DFT results

With r2SCAN+U, we obtain for ZnGaCrO4 (space group Imma) (at 300 K) a lattice thermal conductivity of 28 W/(m K), an isotopically pure lattice thermal conductivity of 29 W/(m K), a lattice thermal conductivity in 100 nm grains of 11 W/(m K), a lattice thermal diffusivity of 9.5 mm²/s, an isochoric heat capacity of 2.97 MJ/(m³ K) and a heat capacity weighted anharmonic linewidth percent of frequency of 0.99.
With DFT-r2SCAN, we obtain for InBiO4 (space group #13) (calculated at 600 K) a lattice thermal conductivity of 5.3 W/(m K), an isotopically pure lattice thermal conductivity of 5.3 W/(m K), a lattice thermal conductivity in 100 nm grains of 3.9 W/(m K), a lattice thermal diffusivity of 1.8 mm²/s, an isochoric heat capacity of 2.97 MJ/(m³ K) and a heat capacity weighted anharmonic linewidth percent of frequency of 2.8.
With DFT-r2SCAN, we obtain for WZn3N4 (space group #121) (calculated at 600 K) a lattice thermal conductivity of 19 W/(m K), an isotopically pure lattice thermal conductivity of 20 W/(m K), a lattice thermal conductivity in 100 nm grains of 10 W/(m K), a lattice thermal diffusivity of 6.0 mm²/s, an isochoric heat capacity of 3.13 MJ/(m³ K) and a heat capacity weighted anharmonic linewidth percent of frequency of 1.5.
Calculations on Tb2O2S (space group P-3m1) (at 300 K) with DFT-r2SCAN yield a lattice thermal conductivity of 16 W/(m K), an isotopically pure lattice thermal conductivity of 16 W/(m K), a lattice thermal conductivity in 100 nm grains of 8.8 W/(m K), a lattice thermal diffusivity of 7.5 mm²/s, an isochoric heat capacity of 2.11 MJ/(m³ K) and a heat capacity weighted anharmonic linewidth percent of frequency of 1.1.
With r2SCAN+rVV10, we obtain for Sr2MgAs2 (space group Cmc21) (at 300 K) a lattice thermal conductivity of 2.8 W/(m K), an isotopically pure lattice thermal conductivity of 2.8 W/(m K), a lattice thermal conductivity in 100 nm grains of 1.9 W/(m K), a lattice thermal diffusivity of 2.0 mm²/s, an isochoric heat capacity of 1.39 MJ/(m³ K) and a heat capacity weighted anharmonic linewidth percent of frequency of 1.3.
With DFT-r2SCAN, we obtain for MoYN3 (space group #26) (calculated at 600 K) a lattice thermal conductivity of 3.4 W/(m K), an isotopically pure lattice thermal conductivity of 3.4 W/(m K), a lattice thermal conductivity in 100 nm grains of 2.8 W/(m K), a lattice thermal diffusivity of 1.2 mm²/s, an isochoric heat capacity of 2.90 MJ/(m³ K) and a heat capacity weighted anharmonic linewidth percent of frequency of 4.3.
Calculations on double perovskite NbLuCa2O6 (calculated at 600 K) with DFT-r2SCAN yield a lattice thermal conductivity of 1.8 W/(m K), an isotopically pure lattice thermal conductivity of 1.8 W/(m K), a lattice thermal conductivity in 100 nm grains of 1.7 W/(m K), a lattice thermal diffusivity of 0.60 mm²/s, an isochoric heat capacity of 3.04 MJ/(m³ K) and a heat capacity weighted anharmonic linewidth percent of frequency of 7.0.
With DFT-r2SCAN, we obtain for SnMgTeO6 (space group #163) (calculated at 300 K) a lattice thermal conductivity of 22 W/(m K), an isotopically pure lattice thermal conductivity of 22 W/(m K), a lattice thermal conductivity in 100 nm grains of 11 W/(m K), a lattice thermal diffusivity of 8.0 mm²/s, an isochoric heat capacity of 2.69 MJ/(m³ K) and a heat capacity weighted anharmonic linewidth percent of frequency of 0.73.